Simulation summary

With PBEsol, we obtain for a N-on-O substitution in low quartz (SiO₂) (16.7% N) (remark: doubtful) a ΔV/V (per-atom volumes) of 2.409 %.
With r²SCAN, we obtain for a Zn-on-Li substitution in double perovskite AlLiNa₂H₆ (1 in 4) (remark: doubtful) a ΔV/V (per-atom volumes) of 2.766 %.